Computed values

Ti2CrIr2NiIn2 (space group P-4m2) | GGA-PBEsol | shear modulus (Hill average) 59.04 GPa | Young's modulus (Hill average) 160.5 GPa | elastic constant C11 298.4 GPa | elastic constant C12 98.55 GPa | elastic constant C13 171.6 GPa | elastic constant C33 228.5 GPa
intermetallic Pt2Mg3 (space group P-3m1, trigonal) | HSE | formation energy -0.79 eV/atom